Computed values

clean (110) facet of Mo, reaction MoCl5 → MoCl5* (between the inhibitors) at a full inhibitor layer of pivalic acid (bound by tBuCOOH → C5H9O* + O* + ½ H2; 2.6 per nm²), cell footprint 1.54 nm²; r2SCAN+rVV10 (remark: not checked against measurements; other bonds change too); reaction energy (from the separated reactants to the adsorbed products): -2.26 eV
RuF2* → RuF* + F* on Ru(0001); rev-vdW-DF2 (remark: this method puts whole depositions too far uphill); reaction energy (each species adsorbed separately): -0.41 eV
the reaction chain-C6* → 2 CCC* on Ir(111), chain-C6: a chain of bare carbon atoms; rev-vdW-DF2 (remark: not checked against measurements); reaction energy (each species adsorbed separately): 0.77 eV
reaction cod* + O* → cyclo[CH2CH2CHCHCH2CHCHCH]* + OH* on Rh(211), cod: 1,5-cyclooctadiene; r2SCAN+rVV10//rev-vdW-DF2 (remark: not checked against measurements; the slab's lower magnetic state isn't used); reaction energy (each species adsorbed separately): -0.63 eV
the reaction CH2OH* → CH2* + OH* on Cu(111); rev-vdW-DF2 (remark: not checked against measurements); reaction energy (each species adsorbed separately): -0.14 eV
amorphous Al2O3 with 7.2 OH per nm², reaction O-H* + HfI4 → O-HfI3* + HI, 1.11 nm² cell; ωB97M-V//r2SCAN+rVV10 (remark: not checked against measurements; one patch of a glass that a learned potential made; other bonds change too; the slab has a lower form); reaction energy (from the separated reactants to the adsorbed products): -1.77 eV; reaction energy (from the separated reactants to the separated products): -1.24 eV; desorption energy of the gaseous product: 0.53 eV
amorphous SiO2 with 4.1 OH/nm², reaction O-H* + O-Hf(NEt2)3* → (O)2Hf(NEt2)2* + HNEt2 (later ligand exchange; following O-H* + Hf(NEt2)4 → O-Hf(NEt2)3* + HNEt2; the grafted Hf is bonded to one O of the surface), cell cross-section 1.45 nm² parallel to the surface; RPBE//r2SCAN+rVV10 (remark: not checked against measurements; one patch of a glass that a learned potential made); reaction energy (to the separated products, at the best site found): -0.99 eV
the reaction SiH3SiH* → SiH3* + SiH* on Si-terminated TiSi(210) (axes b < c < a); optB88-vdW//rev-vdW-DF2 (remark: not checked against measurements); reaction energy (each species adsorbed separately): 0.15 eV
reaction Cu(Cp)* + H* → Cu* + CpH* on Al-terminated θ-CuAl2(001); r2SCAN+rVV10//rev-vdW-DF2 (remark: this method puts whole depositions too far uphill; the surface itself rearranges); reaction energy (each species adsorbed separately): -0.49 eV
formation of C2H5* and an adsorbed hydrogen atom from C2H6* on silicon-terminated C49-type TiSi2(021) (Miller indices for a < c < b); rev-vdW-DF2 (remark: not checked against measurements); reaction energy (each species adsorbed separately): -0.53 eV
elementary step CH3CCH2* → CH2CCH2* + H* at the Al/Ir-terminated (110) surface of IrAl; RPBE//rev-vdW-DF2 (remark: not checked against measurements); reaction energy (each species adsorbed separately): 0.17 eV
bare (100) surface of MgO, etch step COF2(g) → COF (on 1 Mg and 1 O) + F (on 2 Mg) (COF2 breaking its C-F bond), computational cell spanning 1.41 nm² in the surface plane; HSE06-D3(BJ)//r2SCAN+rVV10 (remark: not checked against measurements; the product is barely a minimum); reaction energy (from the separated reactants to the product): -0.73 eV
Al(CH3CH(CH2)CH3)Cp* → Al(CH3CH(CH2)CH3)* + Cp* on Al/Co-terminated CoAl(110) (* = adsorbed); optB88-vdW//rev-vdW-DF2 (remark: this method puts whole depositions too far uphill; the program warned about an electronic state); reaction energy (each species adsorbed separately): 0.13 eV
WO2F2_ads → WO2F_ads + F_ads on silicon-terminated tetragonal WSi2(112); r2SCAN+rVV10//rev-vdW-DF2 (remark: this method puts whole depositions too far uphill); reaction energy (each species adsorbed separately): -0.99 eV
Al(C2H5)I2* decomposition to AlI2* + C2H5* on an Al-terminated γ-TiAl(110) slab; RPBE//rev-vdW-DF2 (remark: this method puts whole depositions too far uphill); reaction energy (each species adsorbed separately): 0.05 eV
amorphous HfO2 with 6.7 OH per nm², reaction O-H* + HfCpCl3 → O-HfCl3* + CpH (HfCpCl3 = trichloro(cyclopentadienyl)hafnium) at a full inhibitor layer of bis(dimethylamino)dimethylsilane (bound by SiMe2(NMe2)2 + H* → SiC4H12N* + C2H7N; 1.7 per nm²), less one molecule per cell,, 1.19 nm² cell; ωB97M-V//r2SCAN+rVV10 (remark: not checked against measurements; one patch of a glass that a learned potential made; other bonds change too); reaction energy (from the separated reactants to the separated products): -0.66 eV
bond scission of adsorbed CH3OH that gives CH3* and OH* on the Si-terminated (110) surface of Mo3Si; r2SCAN+rVV10//rev-vdW-DF2 (remark: not checked against measurements); reaction energy (each species adsorbed separately): -1.08 eV
reaction Co(CH3CH(CH3)NCHCNCH(CH3)CH3)(iPr-dad)* → Co(iPr-dad)* + CH3CH(CH3)NCHCNCH(CH3)CH3* on Si-terminated CoSi2(111), iPr-dad: 1,4-diisopropyl-1,4-diazabutadiene; RPBE//rev-vdW-DF2 (remark: this method puts whole depositions too far uphill; close to its periodic image, so may depend on the cell's size); reaction energy (each species adsorbed separately): -1.35 eV
the reaction BHF* → BF* + H* on W(110); r2SCAN+rVV10//rev-vdW-DF2 (remark: not checked against measurements); reaction energy (each species adsorbed separately): -0.34 eV
the reaction Ti(NH2)CpCl3* → TiCp(NH)Cl3* + H* on N/Ti-terminated TiN(100); optB88-vdW//rev-vdW-DF2 (remark: this method puts whole depositions too far uphill); reaction energy (each species adsorbed separately): 0.64 eV
amorphous Si3N4 with 4.3 NH2 and 4.3 NH per nm², reaction N-H* + Ru(EtCp)2 → N-Ru(EtCp)* + EtCpH (Ru(EtCp)2 = bis(ethylcyclopentadienyl)ruthenium) at a full inhibitor layer of acetic acid (bound by AcOH + NH2* → C2H3O2* + NH3; 4.3 per nm²), 1.16 nm² cell; r2SCAN+rVV10 (remark: not checked against measurements; its edge-sharing tetrahedra may be unusually reactive; one patch of a glass that a learned potential made; the slab has a lower form); reaction energy (from the separated reactants to the adsorbed products): 1.42 eV; reaction energy (from the separated reactants to the separated products): 2.21 eV
amorphous Si2N2O substrate exposing 1.7 NH2, 3.4 OH and 3.4 NH sites per square nanometer, reaction O-H* + Hf(NEtMe)4 → O-Hf(NEtMe)3* + HNEtMe (Hf(NEtMe)4 = tetrakis(ethylmethylamido)hafnium), cell footprint 1.18 nm²; HSE06-D3(BJ)//r2SCAN+rVV10 (remark: not checked against measurements; its edge-sharing tetrahedra may be unusually reactive; one patch of a glass that a learned potential made; the slab has a lower form); reaction energy (from the separated reactants to the adsorbed products): -2.38 eV; reaction energy (from the separated reactants to the separated products): -1.71 eV; reaction energy (from the separated reactants to the separated products, with the surface annealed): -1.86 eV; desorption energy of the gaseous product: 0.67 eV
SiCl4* dissociation to SiCl3* + Cl* on Ni-terminated δ-Ni2Si(100) (cell axes ordered b < a < c); optB88-vdW//rev-vdW-DF2 (remark: not checked against measurements); reaction energy (each species adsorbed separately): -1.10 eV